First-principles data

Task: estimate the rev-vdW-DF2 result for decomposition of adsorbed RuCl₂(CO)₂ to adsorbed RuCl₂(CO) and adsorbed CO on Ru(0001) with 5.9 preadsorbed N atoms per nm² (1.02 nm² of surface per periodic cell) (remark: this method puts whole depositions too far uphill; the layer rearranges into a higher form than its reference, and a lower one may exist).
Answer: Δ_rE for separately adsorbed species -0.18 eV